DFT results

| crystal | symmetry | functional | remark | formation energy [eV per atom] |
|---|---|---|---|---|
| Cu$_{8}$Ba$_{4}$Te$_{3}$Se$_{5}$ | Pm | DFT (r2SCAN) | doubtful: it includes the strain energy of another functional's geometry | -0.96 |
| Li$_{3}$PTe$_{2}$Se$_{2}$ | Pc | PET-OMat-S (machine-learned potential) | - | -0.63 |
| AgCuCr$_{2}$SbS$_{6}$ | C2 | r2SCAN+rVV10 | - | -0.61 |
| Zn$_{4}$MgS$_{4}$Se | Imm2 | DFT-PBEsol | - | -0.91 |